DFT results

transition-state theory on rev-vdW-DF2//r2SCAN+rVV10 predicts that the reaction O-W(NtBu)2(NMe2)* + N2H4 → O-W(NtBu)2(NHNH2)* + HNMe2 (co-reactant's ligand exchange; following O-H* + W(NtBu)2(NMe2)2 → O-W(NtBu)2(NMe2)* + HNMe2; the grafted W is bonded to one O of the surface) on α-cristobalite SiO2(101) surface with 4.9 single silanol groups/nm² (cell area 1.63 nm²) (remark: r2SCAN+rVV10 missed its lab check on barriers; a higher saddle may lie on the way; a lower path may exist) has a log10 k for the surface reaction of the adsorbed reactant (k in s⁻¹, 300 °C) of 4.1 and a log10 k for the surface reaction of the adsorbed reactant (k in s⁻¹, 400 °C) of 5.5.